Simulation summary

surface reaction CH<sub>3</sub>CH<sub>2</sub>CH<sub>2</sub>C_ads → CH<sub>3</sub>CH<sub>2</sub>CHC_ads + H_ads on single-crystal Rh(111)
functional: harmonic transition-state theory on RPBE//rev-vdW-DF2
lg(k<sub>fwd</sub>/s⁻¹) at 200 °C: 5.3
lg(k<sub>fwd</sub>/s⁻¹) at 300 °C: 6.7
lg(k<sub>fwd</sub>/s⁻¹) at 400 °C: 7.6
lg(k<sub>rev</sub>/s⁻¹) at 300 °C, site-normalised, unit coverages: 7.5

periodic bulk crystal of CuCl<sub>2</sub> (C2/m), etch reaction CuCl2(s) + CH4(g) → CuCl(CH3)(g) + HCl(g)
functional: rev-vdW-DF2//r2SCAN+rVV10
remark: only r2SCAN+rVV10 has a lab check's verdict
total reaction energy per atom removed: 2.98 eV